Computed values

| crystal | theory | result |
|---|---|---|
| Be in GaN | VASP (PBE+U) | barrier to hole capture 0.0176 eV; radiative electron capture coefficient 0.311 10⁻¹³ cm³/s |
| C-doped Al$_{6}$Ga$_{30}$N$_{36}$ | HSE06 configuration-coordinate curves (equal parabolas), with PBE+U band edges corrected to HSE06 | barrier to hole capture 0.238 eV |
| Hg-O defect in GaN | VASP (PBE+U) | barrier to hole capture 0.0257 eV; log10 of the hole capture coefficient -6.71 cm³/s; luminescence energy 2.59 eV |
| Ca in Al17Ga19N36 | HSE06 configuration-coordinate curves (equal parabolas), with PBE+U band edges corrected to HSE06 | barrier to hole capture 0.132 eV |
| Cd-doped Ga$_{30}$In$_{6}$N$_{36}$ | VASP (HSE06 on PBE+U geometries) | barrier to hole capture 0.0591 eV; log10 of the hole capture coefficient -5.25 cm³/s |
| Zn-doped Al$_{3}$Ga$_{33}$N$_{36}$ | VASP (HSE06 on PBE+U geometries) | barrier to hole capture 0.113 eV; luminescence energy 2.56 eV |
| C-doped Al$_{1}$Ga$_{35}$N$_{36}$ | HSE06 configuration-coordinate curves (equal parabolas), with PBE+U band edges corrected to HSE06 | barrier to hole capture 0.228 eV |
| Cd-doped Al$_{12}$Ga$_{20}$In$_{4}$N$_{36}$ | VASP (PBE+U) | barrier to hole capture 0.0806 eV; luminescence energy 2.38 eV |